Simulation summary

compound	symmetry	system	theory	remark	result
C6H4S4	No. 14	at 1.5 GPa	r²SCAN+rVV10	doubtful	mean electron effective mass 1.17 electron masses
Gd3Ag3Si2Ge	P-62m	-	DFT (PBEsol)	-	bulk modulus 94 GPa
Ni3In2Te2	C2/m	+1% biaxial strain in the (100) plane	r2SCAN meta-GGA	-	lattice constant a 12.22 Å; lattice constant b 3.992 Å; lattice constant c 6.474 Å; density 8.006 g/cm³; mean distance to the nearest neighbour 2.552 Å; shortest distance from In to its first shell of neighbours 2.672 Å
C12H12N2Te2	No. 2	at 4 GPa	TASK	-	mean electron effective mass 0.84 electron masses
GeC2N4	No. 224	-	DFT (PBEsol)	-	volume 23 Å³ per atom
Mg2Ti2Ir2InAl	P-4m2	-0.5% biaxial strain in the (001) plane	evGW0@r²SCAN	-	calculated band gap 1.2 eV
In4NP2Sb	No. 6	-	DFT (PBEsol)	-	formation energy 0.1 eV per atom
Mo2S2SeTe	No. 156	-	rev-vdW-DF2	-	hole mass (harmonic mean over directions) 1.073 m_e